First-principles data

Formula  Space group  Functional  ΔH_f [eV/atom]
ZrTiSiGe  Pmmm  revTPSS  -0.63
Hf₄NbVSe₆Te₆  P1  r²SCAN+rVV10  -1.05